{"compound": "Ga2GeS", "space_group": "I-42d, no. 122", "method": "PET-MAD-S 1.6 (machine-learned potential)", "remark": "without LO-TO splitting", "maximum zone-center phonon frequency (no LO-TO splitting) [1/cm]": 303}
{"compound": "Ni3Ag", "space_group": "Pm-3m, no. 221", "system": "in the Ni3In lattice", "method": "PBEsol+DMFT", "largest local d moment surviving at long times in the paramagnet [μB]": 0.451, "largest equal-time local magnetic moment of any d shell [μB]": 1.028, "m*/m_band": 3.113}
{"compound": "BaLaMg2", "space_group": "P4/mmm", "method": "DFT (LDA)", "average DOS within approximately ±0.2 eV of the Fermi level [states/eV per atom]": 1.043, "average vF [10⁵ m/s]": 3.037}
{"compound": "V4AlMo3", "space_group": "Fmmm, no. 69", "method": "HISS", "lowest zone-center optical phonon frequency (negative if imaginary) [1/cm]": 152.4}
{"compound": "CdPbAsSb", "space_group": "Cc", "method": "r2SCAN+rVV10", "average DOS within approximately ±0.2 eV of the Fermi level [states/eV per atom]": 0.062}
{"compound": "Mg2HfTiAg8", "space_group": "Immm, no. 71", "method": "DFT-r2SCAN", "formation enthalpy [eV/atom]": -0.1}
{"compound": "La2AgIn3", "space_group": "P3m1", "system": "at 1.5 GPa", "method": "DFT-PBEsol", "volume per atom [Å³/atom]": 26}
{"compound": "Na2PtI6", "space_group": "R-3, no. 148", "system": "uniaxial strain ∥ [11-20]: +1.5%", "method": "HSEsol", "calculated band-gap energy [eV]": 1.6}
{"compound": "CuGaC4P2N2", "space_group": "Cmm2, no. 35", "method": "DFT-PBEsol", "conduction-band effective mass [m₀]": 1.63}
{"compound": "Y2PtCu", "space_group": "Amm2", "system": "on the lattice of La2PtCu", "method": "DFT-r2SCAN", "average DOS within approximately ±0.2 eV of the Fermi level [states/eV per atom]": 0.699, "average vF [10⁵ m/s]": 3.774}
{"compound": "W2CoRu5", "space_group": "I4/mmm, no. 139", "method": "DFT-PBEsol", "average DOS within approximately ±0.4 eV of the Fermi level [states/eV per atom]": 0.869, "isotropic shear modulus μ (Hill approximation) [GPa]": 169.5, "polycrystalline Young's modulus (Hill) [GPa]": 434.7, "elastic tensor component C11 [GPa]": 605.9, "elastic tensor component C12 [GPa]": 120.0, "elastic tensor component C13 [GPa]": 269.3}
{"compound": "Mg2NbRh4In", "space_group": "P4/mmm, no. 123", "method": "rVV10", "remark": "doubtful: the average over energy may be far from the value at the Fermi level itself, and can even change the other way", "average DOS within approximately ±0.2 eV of the Fermi level [states/eV per atom]": 0.295}
{"compound": "Sr3ZnAl3Si2", "space_group": "P-62m, no. 189", "method": "revTPSS", "remark": "doubtful", "average DOS within approximately ±0.2 eV of the Fermi level [states/eV per atom]": 0.420}
{"compound": "CaNa2SiSTe3", "space_group": "Cm, no. 8", "system": "in the CaAg2SiSTe3 lattice", "method": "DD-PBE0", "calculated smallest valence-to-conduction band gap at the same k-point [eV]": 2.946}
{"compound": "ZrTi2N3", "space_group": "P-6m2, no. 187", "method": "DFT-PBEsol", "formation enthalpy [eV/atom]": -1.8}
{"compound": "ZrCoZn", "space_group": "Cmcm, no. 63", "system": "uniaxial strain ∥ [001]: -0.8%", "method": "DFT (LDA)", "average DOS within approximately ±0.2 eV of the Fermi level [states/eV per atom]": 0.588, "ΔE vs. the undeformed cell [meV atom⁻¹]": 0.443, "axial stress under uniaxial loading (tensile positive) [GPa]": -1.258}
{"compound": "HfMoSn2S8", "space_group": "C2/m, no. 12", "method": "r2SCAN+SOC", "average DOS within approximately ±0.4 eV of the Fermi level [states/eV per atom]": 0.433}
{"compound": "Mo3Ir", "space_group": "Pm-3n", "method": "DFT-HSE06", "average DOS within approximately ±0.4 eV of the Fermi level [states/eV per atom]": 0.829}
{"compound": "K2InGaH4", "space_group": "Amm2", "method": "DFT-PBEsol", "polycrystalline shear wave velocity [km/s]": 1.951, "θD from the mean sound velocity [K]": 240.5}
{"compound": "VW3", "space_group": "P4/mmm, no. 123", "method": "BLYP", "volume per atom [Å³/atom]": 16}
{"compound": "Pt5Ag3", "space_group": "Cmmm, no. 65", "method": "PET-OMat-S (machine-learned potential)", "lowest zone-center optical phonon frequency (negative if imaginary) [1/cm]": 70.76}
{"compound": "IBrCl2", "space_group": "P-1", "system": "at 4 GPa", "method": "HSE06+D3", "volume per atom [Å³/atom]": 27}
{"compound": "MoCo2", "space_group": "Immm, no. 71", "system": "(001) in-plane biaxial strain of +1%", "method": "PBEsol+DMFT", "largest local d moment surviving at long times in the paramagnet [μB]": 0.418, "largest equal-time local magnetic moment of any d shell [μB]": 1.773, "m*/m_band": 1.693}
{"compound": "Pd2AuAl3", "space_group": "P4/mmm", "method": "DFT-PBEsol", "lowest zone-center optical phonon frequency (negative if imaginary) [1/cm]": 53.02, "phonon-limited basal-plane resistivity at 300 K [uOhm cm]": 9.103, "300 K lattice-scattering resistivity along c [uOhm cm]": 10.65, "electron-phonon coupling parameter": 0.454, "mean free path of electrons at 300 K [nm]": 12.29}
{"compound": "KAgO2", "space_group": "C2/m, no. 12", "method": "DFT-HSE06", "calculated band-gap energy [eV]": 2.5}
{"compound": "Pd4CuAl3", "space_group": "P4/mmm, no. 123", "method": "r2SCAN+SOC", "volume per atom [Å³/atom]": 14}
{"compound": "α-Ta2C", "space_group": "P-3m1", "method": "vdW-DF-C09", "remark": "without LO-TO splitting", "maximum zone-center phonon frequency (no LO-TO splitting) [1/cm]": 667}
{"compound": "Ca2MnI6", "space_group": "P-31m", "method": "DFT-r2SCAN", "net magnetization [μB per atom]": 0.6}
{"compound": "NbSe2", "space_group": "C2/m", "method": "HSE06+D3(BJ)", "average DOS within approximately ±0.4 eV of the Fermi level [states/eV per atom]": 0.423}
{"compound": "NbTiSi4", "space_group": "Amm2", "method": "DFT-r2SCAN", "bulk resistivity at room temperature [uOhm cm]": 31}
{"compound": "V6B3C", "space_group": "Amm2, no. 38", "method": "MACE-MPA-0 (machine-learned potential)", "isotropic shear modulus μ (Hill approximation) [GPa]": 163.8, "polycrystalline Young's modulus (Hill) [GPa]": 414.6, "Poisson's ratio (Hill)": 0.265, "longitudinal wave velocity of the polycrystalline aggregate [km/s]": 9.252, "polycrystalline shear wave velocity [km/s]": 5.230, "θD from the mean sound velocity [K]": 811.9}
{"compound": "CaSc2AlO", "space_group": "P4/mmm", "method": "SevenNet-0 (machine-learned potential)", "lowest zone-center optical phonon frequency (negative if imaginary) [1/cm]": 126.5}